According to TASK, N substituting for O near the a-HfO2/a-InGa3Zn2O8 interface (distance from interface 1 into the amorphous InGa3Zn2O8: 0.6 Å) (remark: one site in one model; a metastable level in HSE06; the glass itself may hold the carrier; includes a wider rearrangement of the stack; an unsure charge correction; the same calculation in HSE06 missed its lab check) has a transition level above valence band of amorphous InGa3Zn2O8 (+5/+4) of 2.12 eV.